Crystal, Space group, System, Functional, Remark, Result
Cu2HgGeS2Se2, Fmm2, "(110) surface plane, d_slab = 14.0 Å", DFT-r2SCAN, -, workfunction 5.03 eV
Pt4Zn3Au, Fmm2, -, PET-OMAD-S (machine-learned potential), -, polycrystalline shear wave velocity 1.595 km/s; elastic-constant Debye temperature TD 219.4 K
Hf3ZrSe4H8, R3m, -, DFT-PBEsol, doubtful: the gap is so narrow that the bands may be inverted, average electron effective mass 0.29 m0
CdSn5Te6, C2/m, "neutral Cd_i, vs. pure elements, 36 atoms/cell", DFT-r2SCAN, doubtful, defect formation energy 1.49 eV